## rutile SnO2 (P42/mnm)
r2SCAN0 results
formation energy from the elements: -1.86 eV atom⁻¹
measured: formation enthalpy -581 kJ/mol (cassiterite, 298 K)

## zincblende cadmium telluride
PBE0 results
formation energy from the elements: -0.61 eV atom⁻¹
measured: formation enthalpy -23 kcal/mol

## Li₂MoO₃(TeO₃) (P2₁/c, no. 14)
revPBE results
formation energy from the elements: -1.68 eV atom⁻¹

## δ-molybdenum mononitride (P6₃mc, no. 186)
MS2 results
formation energy from the elements: -0.46 eV atom⁻¹
measured: MoN (phase not stated): formation enthalpy -70 kJ/mol